DFT (PBE) gives Zn3Ga (space group Immm) a longest center-to-vertex distance in the Ga coordination polyhedron of 2.952 Å.